DFT results

When Ca₂OF₂ (Cmmm, No. 65) (pressure: 1.5 GPa) is calculated with PBE+D3 (remark: doubtful), the hole effective mass (harmonic mean over directions) is 2.653 m0. We ran rigid-ion Morse (force field) on SrCaTi2O6 (P4/mmm) and found that its mean atomic volume is 12 Å³/atom. We ran PBEsol on NiW₂ (Fm3̄m, No. 225) and found that its mean atomic volume is 16 Å³/atom. We ran r2SCAN on Cd₂Zn₂S₃Se (P3m1, No. 156) and found that its C13 is 43.08 GPa, its C33 is 123.2 GPa, its C44 is 18.90 GPa, its Poisson's ratio νH in the Hill approximation is 0.341, its polycrystalline P-wave velocity is 4.427 km s⁻¹ and its polycrystalline transverse sound velocity is 2.175 km s⁻¹.